Calculated properties

formula & case & functional & remark & net charge on the attacked Sr by Bader partitioning [e] & net atomic charge of the leaving O from Bader analysis [e] \\
\hline
amorphous SrTiO3 & reaction Sr-O + H2 → Sr-H + H-O of one molecule with one Sr-O bond, at one 2.47 Å bond picked for a low product, with the attacked Sr bonded to 8 O, and the leaving O to 1 Ti and 2 Sr at angles of 102° and 117° to the bond, before the molecule comes & r²SCAN+rVV10 & a learned potential made the glass & 1.65 & -1.17 \\